Calculated properties

the gas-phase reaction AgCl(SMe2) → AgCl + Me2S
functional: a collision-limit estimate on r2SCAN-D4//PBE0-D3(BJ)
remark: not checked against measurements
log10(k∞,max/s⁻¹) at 200 °C: 1.4
log10(k∞,max/s⁻¹) at 300 °C: 4.2
log10(k∞,max/s⁻¹) at 400 °C: 6.1

the gas-phase reaction GaMe2(OtBu) → GaMe2 + OtBu
functional: a collision-limit estimate on ωB97M(2)//PBE0-D3(BJ)
remark: not checked against measurements
log10(k∞,max/s⁻¹) at 200 °C: -25.9
log10(k∞,max/s⁻¹) at 300 °C: -18.0
log10(k∞,max/s⁻¹) at 400 °C: -12.5

the gas-phase reaction ZnH → Zn + H
functional: a collision-limit estimate on ωB97M-V//PBE0-D3(BJ)
remark: not checked against measurements
log10(k∞,max/s⁻¹) at 200 °C: 4.2
log10(k∞,max/s⁻¹) at 300 °C: 6.0
log10(k∞,max/s⁻¹) at 400 °C: 7.3

the gas-phase reaction Hf(NHiPr)(NMe2)3 → Hf(NMe2)3 + NHiPr
functional: a collision-limit estimate on r2SCAN-D4//PBE0-D3(BJ)
remark: not checked against measurements
log10(k∞,max/s⁻¹) at 200 °C: -23.5
log10(k∞,max/s⁻¹) at 300 °C: -15.8
log10(k∞,max/s⁻¹) at 400 °C: -10.4